Calculated properties

PbBiMn₂AlO₈(010) surface [Cm, #8]; r2SCAN+U+rVV10; surface energy per unit area: 1.43 J/m²
Sr₂AlSi₂O₆N(201) surface [P-42₁m, #113]; DFT-r2SCAN; surface energy per unit area: 1.30 J/m²
Ba2In2Se5 [Pna21], (011) surface; r2SCAN+rVV10 (remark: perhaps lowered by a distortion); surface energy per unit area: 0.57 J/m²
RbTl3Cr2V2Cl10F2 [P1], (011) surface; DFT-r2SCAN (remark: may be polar); surface energy per unit area: 0.37 J/m²
BaLa₃Al₄O₁₂(211) surface [Im-3m, #229]; DFT-r2SCAN; surface energy per unit area: 1.35 J/m²
h-zirconium ruthenium phosphide(11-21) surface; DFT-r2SCAN; surface energy per unit area: 1.76 J/m²
KAu2 [P6/mmm], (10-12) surface; r2SCAN+rVV10 (remark: perhaps lowered by a distortion); surface energy per unit area: 0.52 J/m²
TiBeSi(011) surface [Pnma, #62]; DFT-r2SCAN; surface energy per unit area: 2.17 J/m²
Ag₂HgSiO₄(111) surface [Fmm2, #42]; r2SCAN+rVV10; surface energy per unit area: 0.76 J/m²
Sr3B2N4 [Pm-3m], (321) surface; DFT-r2SCAN (remark: may be polar); surface energy per unit area: 1.17 J/m²
LaY₅W₄Sb₂O₂₄(100) surface [P2, #3]; DFT-PBEsol; surface energy per unit area: 0.81 J/m²
Na11Zr24N36 [Cm], (20-1) surface; DFT-r2SCAN; surface energy per unit area: 1.54 J/m²
Pd₆In₂B(331) surface [Fm-3m, #225]; DFT-r2SCAN; surface energy per unit area: 1.47 J/m²
K₃Cr₂V₂F₁₃(101) surface [I4/mmm, #139]; DFT-r2SCAN; surface energy per unit area: 0.37 J/m²
PtIn(31-1) surface [C2/m, #12]; DFT-r2SCAN; surface energy per unit area: 1.05 J/m²
MgIr₂Be₂(210) surface [P4/mbm, #127]; DFT-r2SCAN; surface energy per unit area: 1.89 J/m²